Computed values

Calculations on Pb12Bi2Se15 (space group I4/m) (carriers: electrons) with HSE06 with spin-orbit coupling where it matters, over all directions yield a m_e* of 0.15 m0.
With DFT (r2SCAN), we obtain for Zn3Cu11GeS15 (space group Cm, no. 8) a daylight transmittance at a film thickness of 200 nm of 15 % and an optical reflectivity at a wavelength of 555 nm of 5 %.